Within one-shot HSE06 on r2SCAN+rVV10 orbitals and geometries, an unsupported (111) nanosheet comprising 8 cationic layers of orthorhombic Pbcn-ZrO₂ (Miller indices referred to a 5.0 × 5.6 × 5.2 Å cell, clean surface) (remark: not checked against measurements; the Pbcn crystal isn't quite a minimum; it may have no barrier to the lower form; only metastable; the k-mesh can miss a band edge) is found to have an average bulk-based EA of the two surfaces of 1.94 eV.
The reaction O-H* + Mo(NtBu)2(NMe2)2 → O-Mo(NtBu)2(NMe2)* + HNMe2 (Mo(NtBu)2(NMe2)2 = bis(tert-butylimido)bis(dimethylamido)molybdenum) at a full inhibitor layer of bis(dimethylamino)dimethylsilane (bound by SiMe2(NMe2)2 + H* → SiC4H12N* + C2H7N; 1.8 per nm²), less one molecule per cell, on amorphous Al₂O₃ with 7.2×10¹⁴ OH/cm² (in-plane cell area 1.11 nm²) was studied in optB88-vdW//r2SCAN+rVV10 (remark: not checked against measurements; one patch of a glass that a learned potential made; the slab has a lower form; the top may be a constrained point on the way into the layer), where its TS energy relative to separated reactants equals -0.81 eV and its ΔETS = ETS(with inhibitor) − ETS(without inhibitor), best site on each surface equals 0.47 eV.
Within rev-vdW-DF2, Al(N(CH3)2)Cl adsorbed on Al-terminated θ-CuAl2(001) is found to have an adsorbate net charge from Bader charge analysis of -0.01 e, a ΔΦ (after minus before adsorption) at one adsorbate per 1.46 nm² of 0.25 eV and a highest harmonic vibrational frequency of the adsorbate of 2994 cm-1.
MoCl4 adsorbed on Mo(110) precovered with 14.3 Zn per nm² (1.12 nm² cell) was studied in r2SCAN+rVV10//rev-vdW-DF2 (remark: the same calculation in rev-vdW-DF2 missed its lab check on clean surfaces; an adsorbed state may be short-lived; it may split as it lands), where its change in E_ads with respect to the pristine surface (positive = less strongly bound) equals 3.05 eV.
Al(CH₃)ClI_ads → Al(CH₃)I_ads + Cl_ads on aluminum-terminated Al₃Ta(110) was studied in optB88-vdW//rev-vdW-DF2 (remark: the same calculation in rev-vdW-DF2 missed its lab check; no saddle was found on the path; the top lies below the separated reactants or products), where its energy barrier of the proposed pathway from the adsorbed reactant equals 0.37 eV and its apparent barrier along the proposed path, referenced to the gas-phase reactant equals -1.71 eV.
substitutional nitrogen (N_O) with additional hydrogen near the a-Al₂O₃/a-InGaZnO₄ heterointerface (2.7 Å from interface 2 on the amorphous InGaZnO₄ side) was studied in HISS (remark: one site in one model; includes a wider rearrangement of the stack; an unsure charge correction; its depth differs with its charge; not checked against measurements), where its energy required to remove the H atom to a free neutral atom at fixed defect charge +3 equals 4.47 eV, its energy required to remove the H atom to a free neutral atom at fixed defect charge +2 equals 3.52 eV, its hydrogen binding energy (positive when bound, relative to the free atom) for EF at the top of the valence band of amorphous InGaZnO₄ equals 6.07 eV and its energy required to remove the H atom to a free atom, with the Fermi level at midgap of amorphous InGaZnO₄ equals 4.47 eV.
Within harmonic transition-state theory on rev-vdW-DF2, the reaction BHF* → BH* + F* on Rh(211) (remark: this method missed its lab check on barriers; a lower path, on which other bonds change too, may exist) is found to have a log10 of the forward rate coefficient in s⁻¹ at 200 °C of 2.9, a log10 of the forward rate coefficient in s⁻¹ at 300 °C of 4.5, a log10 of the forward rate coefficient in s⁻¹ at 400 °C of 5.6 and a log₁₀(k_−1/s⁻¹), reverse step, per site with θ = 1 for each reacting adsorbate, T = 300 °C of 1.3.
Within r2SCAN on r2SCAN+rVV10 geometries, a cubic MgO (110) slab model (rock salt, Fm-3m, 10 cation layers, no substrate) (2×2 surface unit cell, area 50 Å², NH₃ adsorbed on both sides, 2 on each) (remark: not checked against measurements) is found to have a γ_surf (mean of both faces, relative to the crystal and free NH3 at 0 K) of 1.30 J m⁻², an energy relative to the bulk rock salt (Fm-3m) phase and free NH3 at 0 K of 200.9 meV per cation and a ΔE per adsorbed NH₃ with respect to the clean film (negative when adsorption is favored) of -1.888 eV.
a single Ru adatom on Cu(100) under 1.5% of biaxial compression was studied in RPBE (remark: not checked against measurements), where its Ea for hopping along the fast-diffusion direction equals 0.739 eV and its exchange-mechanism migration barrier of the adatom at the surface equals 0.741 eV.
Within GGA-PBEsol, wurtzite GaN with Be on 4.17% of the cation sites and O on 4.17% of the anion sites (stress-free, one quasi-random Ga46Be2N46O2 cell) (remark: not checked against measurements) is found to have a unit-cell parameter a of 3.170 Å and a lattice parameter c of 5.159 Å.
A complex of a N vacancy defect and a B-on-Si substitution (Vac_N–B_Si) in β-Si₃N₄ (charge +1, spin 1/2, on the N site with 3 Si at a mean 1.73 Å, about Cs symmetry, nucleus: N with 3 Si at 1.69 to 1.75 Å, 1.69 Å from the atom with the most spin) was studied in HSE (remark: this charge is never the stable one), where its l = 1 component of the spin population in the atom's PAW sphere equals 0.052 electrons.
Within ωB97M-V//ωB97X-D3(BJ), gaseous P(SiH3) (name: (silyl)phosphorus) is found to have a ΔE_relax (cation, neutral geometry → rearranged cation geometry) of -1.58 eV and an anion energy change on optimisation from the neutral molecule's geometry of -0.15 eV.
Within transition-state theory on r2SCAN+rVV10, tetrakis(dimethylamido)zirconium adsorbed on a full inhibitor layer of (dimethylamino)trimethylsilane (bound by SiMe3(NMe2) + H* → SiC3H9* + C2H7N; 2.8 per nm²), less one molecule per cell, on amorphous SiO₂ with 4.1×10¹⁴ OH/cm² (1.45 nm² periodic slab, gas held at 10 Pa) (remark: not checked against measurements; one patch of a glass that a learned potential made; the slab has a lower form; with estimated vibrations) is found to have a log10 of the fractional coverage of physisorbed or chemisorbed intact molecules in equilibrium with the gas at 250 °C, not counting reactions of -8.5.
Within transition-state theory on rev-vdW-DF2//r2SCAN+rVV10, the reaction Ru(tmm)(CO)3 → C7H5O3Ru* + H* (by C-H scission; Ru(tmm)(CO)3 = tricarbonyl(trimethylenemethane)ruthenium) at a full inhibitor layer of butanethiol (bound by BuSH → C4H9* + S* + ½ H2; 2.7 per nm²), less one molecule per cell, on clean tungsten (110) surface (1.48 nm² periodic slab, gas held at 10 Pa) (remark: not checked against measurements; a lower path may exist; from a constrained structure, not a true saddle; no path to this product was searched; other bonds change too; the inhibitors move aside, over an unknown barrier; the top may be a constrained point on the way into the layer; with estimated vibrations) is found to have a log10 of the net turnover frequency in s⁻¹ at 150 °C, neglecting competing reactions of -18.8, a log10 of the net turnover frequency in s⁻¹ at 250 °C, neglecting competing reactions of -12.7 and a log10 of the net turnover frequency in s⁻¹ at 350 °C, neglecting competing reactions of -8.5.
An O atom (bonded to 1 In and 3 Zn; 3.74 Å from the defect) at interstitial H (charge -1; as a hydroxyl; nearest metals Zn at 2.5 Å, Zn at 2.5 Å, Zn at 2.6 Å, Zn at 2.6 Å and In at 2.7 Å) in a-InZnO (In:Zn = 1:2) was studied in r²SCAN (remark: not checked against measurements; a learned potential made the glass; it may ionize in a larger cell; metals trap two of the electrons, and in HSE06 such forms are almost never as stable as charge +1; without the cell's charged background, about 0.2 eV higher per unit of positive charge; with the core hole its sign may differ), where its initial-state O 1s binding energy relative to the average for oxygen in the defect-free film equals 0.06 eV and its initial-state chemical shift of the O 1s XPS binding energy from the same atom's defect-free value equals -0.03 eV.
oxygen vacancy with incorporated hydrogen near the interface between amorphous HfO₂ and the amorphous InGa₃Zn₂O₈ beneath it (0.2 Å from interface 1 on the amorphous HfO₂ side) was studied in HISS (remark: one site in one model; includes a wider rearrangement of the stack; a lower structure may be missing; the passivant doesn't stay bonded at the defect; its depth differs with its charge; not checked against measurements), where its ΔE_pass relative to H₂ molecules, EF at mid-gap of a-InGa₃Zn₂O₈ (negative = exothermic) equals -2.30 eV.
the PdAl(201) surface (P2₁3) (outer planes as cut: Pd/Pd/Al/Al at depths of 0.0/0.2/0.4/0.7 Å) was studied in rev-vdW-DF2 (remark: not checked against measurements), where its γ_surf equals 1.97 J m⁻².
Within harmonic transition-state theory on RPBE//rev-vdW-DF2, H loss from SiH₄* to give SiH₃* and H* on the Si-terminated (112) facet of tetragonal-phase MoSi₂ already carrying 14.5 F adatoms per nm² (slab cell with a surface area of 1.24 nm²) (remark: the layer has a lower arrangement that the search missed; the barrier may be too high, as the path starts above the reactants' lowest state; the saddle has no imaginary mode on a rigid slab; the surface itself rearranges; the layer rearranges into a higher form than its reference, and a lower one may exist; may include a further rebuilding of the surface) is found to have a log10 of the unblocked reaction probability per gas-surface encounter at 300 °C (no blocking by the layer) of -22.1.
La₂Rh₇ (R3̄m) (r2SCAN-relaxed structure) was studied in r2SCAN+SOC, where its Sharvin conductance per unit area through the (0001) plane equals 0.343 ×10¹⁵ S/m², its Sharvin conductance per unit area through the (101̄0) plane equals 0.569 ×10¹⁵ S/m², its Sharvin conductance per unit area through the (112̄0) plane equals 0.583 ×10¹⁵ S/m² and its Sharvin conductance per unit area through the (101̄1) plane equals 0.566 ×10¹⁵ S/m².
Zn on a lattice site (Zn_Si) in Si (charge -1, spin 1/2, about Cs symmetry, nucleus: Zn with 4 Si at 2.35 to 2.50 Å, part of the defect, 2.5 Å from the atom with the most spin) was studied in DD-PBE0 on HSE06 geometries, where its ⁶⁷Zn electric quadrupole coupling e²qQ/h equals 31.6 MHz and its Voronoi atomic spin population ρ equals 0.113 electrons.
HfO₂:Ga (Pca2₁, 18.8% cation-site substitution, 4.69% of O sites vacant for charge balance) (fully relaxed, one Hf₂₆Ga₆O₆₁ special quasirandom structure (SQS), single-domain, x_1 along the long axis and x_3 along P, with P referenced to fluorite) was studied in r²SCAN (remark: not checked against measurements), where its C44 equals 78 GPa, its C55 equals 53 GPa and its C66 equals 94 GPa.
The reaction HfCp(NMe2)3 → C11H22HfN3* + H* (by C-H scission; HfCp(NMe2)3 = (cyclopentadienyl)tris(dimethylamido)hafnium) at a full inhibitor layer of 2,2,6,6-tetramethyl-3,5-heptanedione (enol) (bound by Hthd → C11H19O2* + ½ H2; 1.9 per nm²) on clean ruthenium (0001) surface (1.57 nm² periodic slab, gas held at 10 Pa) was studied in transition-state theory on r2SCAN+rVV10 (remark: not checked against measurements; a product has no bond to the surface, and might desorb; assumes that the H is carried off; with estimated vibrations), where its log10 of the net turnover frequency in s⁻¹ at 150 °C, neglecting competing reactions equals -22.3, its log10 of the net turnover frequency in s⁻¹ at 250 °C, neglecting competing reactions equals -19.4 and its log10 of the net turnover frequency in s⁻¹ at 350 °C, neglecting competing reactions equals -17.3.
Within rev-vdW-DF2, solid Ga(iPr-amd)3 (molecular crystal, space group R3, 1 formula unit per primitive cell, hypothetical packing copied from the In analogue, an ordered model of a disordered crystal) (remark: this method missed its lab check on differences between like compounds; probably too high, as the crystal has no thermal expansion or disorder) is found to have a solid-to-vapor entropy change at 1 bar and 298 K of 263 J/(mol K).
Within ωB97M-V//ωB97X-D3(BJ), the gas-phase electron-impact dissociative ionization CoI(CO)₂ + e⁻ → CO⁺ + CoI(CO) + 2e⁻ (remark: not checked against measurements) is found to have a minimum energy thermochemically required for the reaction at 0 K of 15.08 eV.
A Ru-on-Hf substitution (Ru_Hf) in m-HfO₂ (μ_tot(q = -1) = 1 μB, μ_tot(q = -2) = 0 μB) was studied in r2SCAN + one-dimensional multiphonon theory with HSE06 coupling (remark: depends on where the coupling is taken; such values missed their lab check badly, and real capture can be far faster), where its direct NMP electron capture cross section, 300 K, charge state -1 equals 1e-21 cm².
A free-standing 1.9 nm thick (100) film of RuSi (Pm-3m) (13 atomic layers, both faces Si-terminated, 300 K, current along [010]) was studied in RPBE on rescaled r2SCAN geometries (remark: not checked against measurements), where its width-normalised ballistic conductance for a chemical potential shift of -0.2 eV equals 14.3 G₀/nm, its width-normalised ballistic conductance for a chemical potential shift of -0.1 eV equals 16.0 G₀/nm, its width-normalised ballistic conductance for a chemical potential shift of +0.1 eV equals 14.6 G₀/nm and its width-normalised ballistic conductance for a chemical potential shift of +0.2 eV equals 12.6 G₀/nm.
a substitutional nitrogen impurity (N_O) in low-density (5.24 g cm⁻³) amorphous InGaZnO₄ (on a threefold-coordinated O site with Ga (1.82, 1.89 Å) and Zn (2.03 Å) neighbors in the pristine host) was studied in HSE06 (relaxed in HSE06) (remark: a learned potential made the glass; not checked against measurements, and a related check on crystals missed; one site in one model), where its energy change on filling the oxygen vacancy from ½N₂ (charge 0 before and -1 after, Fermi level at the conduction band edge, negative if favourable) equals -0.25 eV and its energy change on filling the oxygen vacancy from ½N₂ (charge +2 before and -1 after, Fermi level at the conduction band edge, negative if favourable) equals 0.13 eV.
Within DD-PBE0, a-In-Ga-Zn-O (In:Ga:Zn = 1:2:1) containing an O_i defect (at a site where it rests at charge 0 as a peroxide ion, with O bonded to Ga at 1.91 Å, Zn at 1.94 Å, and O bonded to Ga at 1.87 Å) (remark: a learned potential made the glass; not checked against measurements, and a related check on crystals missed; a single hole may be bound too weakly; one site in one model) is found to have a (0/−) level's depth below the conduction band minimum of 1.31 eV, a (−/2−) level's depth below the conduction band minimum of 1.81 eV, a (0/−) level relative to the valence band maximum of 2.53 eV and a (−/2−) level relative to the valence band maximum of 2.03 eV.
gaseous TiCl4(NMe3) (name: tetrachloro(trimethylamine)titanium) was studied in binary-encounter-Bethe (BEB) theory on Hartree-Fock orbitals with an ωB97M-V threshold (remark: not checked against measurements; Hartree-Fock's electronic state may differ from DFT's), where its total EI cross section (100 eV) equals 24.4 Å², its total EI cross section (200 eV) equals 19.3 Å², its total EI cross section (500 eV) equals 11.3 Å² and its total EI cross section (1000 eV) equals 6.84 Å².
Within RPBE//rev-vdW-DF2, the reaction SiOC(CH3)(CHC(CH3)(O))* → acac* + Si* on Si-terminated NiSi2(111) (acac: acetylacetonate) (remark: not checked against measurements) is found to have an energy change of the surface reaction, each species adsorbed on its own of -0.09 eV.
The etch step XeF2(g) → F (on 3 Ti) + XeF (near the surface, with no covalent bond to it) (XeF2 breaking its Xe-F bond) on bare TiN(111), ending in Ti (0.93 nm² slab cell) was studied in r2SCAN+rVV10 (remark: its electronic state is in doubt; r2SCAN+rVV10's magnetism here may be an artefact), where its zero-point energy correction to the reaction energy, from separated reactants to product equals 0.00 eV.
a 6-atom molybdenum cluster supported on bare β-Mo₂N(001) (without surface reaction) was studied in r2SCAN+rVV10 (remark: this method missed its lab check; the slab's magnetism may be an artefact), where its energy of the heaped or upright form less the flat-lying form equals 0.23 eV.